Simulation summary

Compound	Functional	Remark	Reaction barrier measured from the adsorbed reactant [eV]
H-elimination step cyclo[C(CH$_2$CH$_3$)CH$_2$CH$_2$CH$_2$CH$_2$CH$_2$]* → cyclo[C(CH$_2$CH$_3$)CH$_2$CH$_2$CH$_2$CH$_2$CH]* + H* on an Mo(321) slab	r2SCAN+rVV10//rev-vdW-DF2	the same calculation in rev-vdW-DF2 missed its lab check	0.22
dissociation of adsorbed PFO into adsorbed PF and O on Ru(0001)	r2SCAN+rVV10//rev-vdW-DF2	the same calculation in rev-vdW-DF2 missed its lab check	1.08